First-principles data

We ran DFT-r2SCAN on a Ga atom (bonded to 5 O; 3.03 Å from the defect) at interstitial H (charge -1; as H on metal; nearest metals Ga at 1.5 Å, Zn at 2.0 Å, Ga at 3.0 Å, Ga at 3.3 Å and Ga at 3.3 Å) in amorphous Ga-Zn-O with Ga:Zn = 5:1 (remark: such values missed their lab check; a learned potential made the glass; usually not the lowest form at this charge; includes a lasting rearrangement of the glass) and found that its quadrupole coupling C_Q of ⁷¹Ga is 7.3 MHz and its field-gradient asymmetry η is 0.28.